Calculated properties

| Compound | Space group | System | Theory | Result |
|---|---|---|---|---|
| V5Al | C2/m | substitutional Ta on the vanadium site (Ta_V) (site 2 of 3), 1/20 substitution | DFT (r2SCAN) | density of states within about 0.4 eV of the Fermi level 1.014 states/eV per atom |
| Ba2NiP | R3m | neutral Ni-on-P antisite, 28-atom cell | r2SCAN+rVV10 | density of states within about 0.4 eV of the Fermi level 0.644 states/eV per atom |
| Ta4Co7IrAl4 | Fd-3m | far pair | HSEsol | density of states within about 0.4 eV of the Fermi level 0.130 states/eV per atom; spin polarisation near the Fermi level 94.45 %; net spin moment of the cell 16 μB; largest spin moment on one atom 1.484 μB |
| Hf5ZrC2N4 | P-3m1 | neutral Hf vacancy (V_Hf) (site 2 of 3), periodic cell with 36 atoms | hybrid DFT (HSE06) | density of states within about 0.4 eV of the Fermi level 0.189 states/eV per atom |